Calculated properties

Cd₄OF₆ (P4₂/nmc, #137)
functional: r2SCAN (on a learned potential's structures, which DFT didn't relax again where its forces were small, with any size correction from that potential's own relaxations)
3D F vacancy migration barrier: 0.30 eV

H/Si₂Ge₁/H slab under 1.7% compressive strain at a sheet electron density of 1.5×10¹³ cm⁻²
functional: LDA (rigid bands)
Stark shift of the band gap: -87 meV

Ac2Sn2O7 (Cmc21)
functional: r²SCAN
density: 8.22 g/cc
decomposition energy ΔE_d (compound minus competing phases): 31 meV/atom
cohesive energy per atom: 5.77 eV/atom

LaBO3 (R-3c), (10-14) surface
functional: r2SCAN+rVV10
ionization energy: 5.78 eV